Computed values

| formula | symmetry | system | method | remark | lattice thermal conductivity at 200 K [W/(m K)] | lattice thermal conductivity at 400 K [W/(m K)] | lattice thermal conductivity at 600 K [W/(m K)] |
|---|---|---|---|---|---|---|---|
| MgO | Fm-3m | nickel at the magnesium position (Ni_Mg), charge +2, no free-carrier scattering, 1e20 defects/cm³ | PBEsol (partly with r2SCAN force constants) + T-matrix and Boltzmann transport | the same calculation in r2SCAN missed its lab check on dopants that give free carriers; the defect's scattering is probably a little low | 65.8 | 33.0 | 21.6 |
| diamond cubic Si | - | selenium substitutional (Se_Si), charge +2, no free-carrier scattering, 1e20 defects/cm³ | r2SCAN + T-matrix and Boltzmann transport | this method missed its lab check on dopants that give free carriers | 132 | 67.7 | 46.7 |